Computed values

A Zn atom (bonded to 4 O; 2.57 Å from the defect) at interstitial H (charge -1; as H on metal; nearest metals Zn at 1.7 Å, In at 1.9 Å, Zn at 2.6 Å, Ga at 2.8 Å and Ga at 3.0 Å) in amorphous InGaZnO4 quenched at 270 K/ps was studied in HSE06 on r2SCAN geometries (remark: such values missed their lab check; a learned potential made the glass; usually not the lowest form at this charge; the sign means little, as η is near 1), where its ⁶⁷Zn quadrupolar coupling constant C_Q equals 16.7 MHz.

Within DFT (r2SCAN), a Zn atom (bonded to 3 O and 1 H; to 4 O without the defect; 1.73 Å from the defect) at interstitial H (charge -1; as H on metal; nearest metals Zn at 1.6 Å, Zn at 1.7 Å, Zn at 2.6 Å, Zn at 2.6 Å and Zn at 2.8 Å) in amorphous In-Zn oxide (In:Zn = 1:3) (remark: such values missed their lab check; a learned potential made the glass; usually not the lowest form at this charge; includes a lasting rearrangement of the glass) is found to have a ⁶⁷Zn quadrupolar coupling constant C_Q of 20.2 MHz and an asymmetry ηQ of the quadrupole coupling tensor of 0.72.

Within DFT (r2SCAN), a Zn atom (bonded to 4 O; 3.82 Å from the defect) at interstitial H (charge -1; as a hydroxyl; nearest metals In at 2.6 Å, In at 2.6 Å, Ga at 2.7 Å, Zn at 2.8 Å and In at 3.1 Å) in amorphous indium gallium zinc oxide with an atomic ratio of In:Ga:Zn = 3:1:2 (remark: such values missed their lab check; a learned potential made the glass; it may ionize in a larger cell; metals trap two of the electrons, and in HSE06 such forms are almost never as stable as charge +1) is found to have a ⁶⁷Zn quadrupolar coupling constant C_Q of 21.3 MHz and an asymmetry ηQ of the quadrupole coupling tensor of 0.51.

Within LAK on r2SCAN geometries, a Zn atom (bonded to 5 O; to 4 O without the defect; 2.50 Å from the defect) at interstitial H (charge -1; as a hydroxyl; nearest metals Ga at 2.3 Å, Zn at 2.5 Å, Zn at 2.8 Å, Zn at 2.9 Å and Zn at 3.0 Å) in amorphous Ga-Zn-O with Ga:Zn = 1:1 (remark: such values missed their lab check; a learned potential made the glass; metals trap two of the electrons, and in HSE06 such forms are almost never as stable as charge +1; includes a lasting rearrangement of the glass) is found to have a ⁶⁷Zn quadrupolar coupling constant C_Q of -11.1 MHz.